wurtzite ZnO(10-10) fluorinated to 11.9 F/nm², C atom (bonded to 2 C and N) of intact adsorbed aniline, areal coverage of 0.75 per square nanometer
functional: r²SCAN+rVV10
remark: the surface is metastable, as it has a lower form; a bond of the surface opens
carbon–carbon bond length: 1.39 Å
r(C-N): 1.45 Å
z coordinate relative to the highest non-hydrogen atom of the slab without adsorbate: 2.0 Å